SrMg5Y4 [P4/mmm], Lu substituting for Y (next to 8 Mg and 6 Y), 1 in 16 / HSE06 hybrid DFT / ΔE_sub: 0.15 eV
ordered GaAs₀.₃₇₅Sb₀.₆₂₅ [P1] / HSE06 hybrid DFT / density of electronic states g(E) within roughly 0.4 eV on either side of the Fermi level: 0.025 states/eV per atom
La2Zr2O7 [Fd-3m], As substituting for O (next to 4 La), 1 in 28 / DFT (PBEsol) / cell spin magnetic moment: 1 μ_B / max. atomic spin moment ms: 0.425 μ_B
As2 Cd1 Ge1 Rb1 [P-1], (010) surface plane, d_slab = 15.6 Å / r2SCAN meta-GGA / ionisation energy: 3.84 eV
N3 Nb2 Ta1 [P-3m1], neutral N vacancy (site 1 of 4), 48-atom supercell, elemental reference states / HSE06 hybrid DFT (remark: doubtful: it includes the strain energy of another functional's geometry) / formation energy: 3.23 eV
Al2 Co4 Nb1 Ti1 [P-4m2], neutral Al-on-Ti antisite defect, calculated in a cell of 32 atoms / r2SCAN meta-GGA / average nearest-neighbor outward relaxation at the defect site: -0.008 Å / maximum atomic displacement in the host lattice: 0.044 Å
Hf1 In1 Ir2 [I4/mmm], (100) surface plane, d_slab = 6.4 Å / r2SCAN meta-GGA / WF: 4.31 eV
Al2 Ga1 Ge2 Rh1 Sc3 [Amm2] / rev-vdW-DF2 / density of electronic states g(E) within roughly 0.4 eV on either side of the Fermi level: 0.353 states/eV per atom
ZrCo2Zn [P4/mmm], Hg substituting for Zn, 1 in 8 / HSE06 hybrid DFT / ΔE_sub: 1.01 eV
Co2 Cu1 V1 Zr2 [C2/m] / DFT (PBEsol) / B0: 177 GPa
Mn5Ga6 [Immm], (001) surface, 17.7 Å film / HSE06 hybrid DFT / theoretical E_gap: 0.00 eV
Sn3Ge4 [Cm], neutral Sn vacancy (site 1 of 6), 42-atom cell / BEEF-vdW / theoretical ε(lowest unoccupied) − ε(highest occupied): 0.000 eV
MgScPt [Pnma], (001) surface, 4.1 Å film / v2-sregTM / theoretical E_gap: 0.00 eV
Fe1 Hf1 P1 [Pnma], (100) surface plane, d_slab = 6.2 Å / r2SCAN meta-GGA / average nearest-neighbor distance: 2.300 Å / z_max − z_min of the slab's atomic positions: 5.596 Å / shortest interatomic distance: 2.117 Å
Ge3 Se4 Sn3 Te2 [Cm] / PET-OMat-S (machine-learned potential) / G_Hill: 15.89 GPa / VRH Young's modulus: 40.51 GPa / polycrystalline Poisson's ratio ν (Hill average): 0.275
Mn5 Ta4 Ti1 [P4/mmm], (110) surface plane, d_slab = 6.4 Å / DFT (PBEsol) / surface energy γ: 3.14 J m-2